DFT results

## F-containing a-HfO2 with 3.3 HF/nm² adsorbed (rearranged structure), reaction HF(g) → HF(surface, split or whole), cell area 1.20 nm²
RPBE//r²SCAN+rVV10 results
remark: not checked against measurements; a rebuilt layer, which a real surface needn't reach; one patch of a glass that a learned potential made
mean ΔE_rxn from zero up to this coverage: -0.88 eV
average reaction energy from 1.7 per nm² to this coverage: -0.98 eV